DFT results

PBEsol+DMFT predicts that a 2D sheet of rhombohedral Mn3 Pt1 S8 [R-3m, no. 166] (1-layer) has a largest long-lived d-shell local moment in the paramagnetic state of 3.192 Bohr magnetons and a largest unscreened (instantaneous) d-shell local moment of 3.419 Bohr magnetons.

PBEsol+DMFT gives tetragonal Au1 Ni2 Zn1 [I4/mmm, no. 139] a largest long-lived d-shell local moment in the paramagnetic state of 0.183 Bohr magnetons, a largest unscreened (instantaneous) d-shell local moment of 0.966 Bohr magnetons and a quasiparticle mass enhancement of 1.806.

PBEsol+DMFT gives cubic Co2 Ta1 [Fd-3m, no. 227] a largest long-lived d-shell local moment in the paramagnetic state of 0.228 Bohr magnetons, a largest unscreened (instantaneous) d-shell local moment of 1.476 Bohr magnetons and a quasiparticle mass enhancement of 1.361.

PBEsol+DMFT predicts that L12 Fe₃Ga [Pm-3m, no. 221] has a largest long-lived d-shell local moment in the paramagnetic state of 1.642 Bohr magnetons and a largest unscreened (instantaneous) d-shell local moment of 2.253 Bohr magnetons.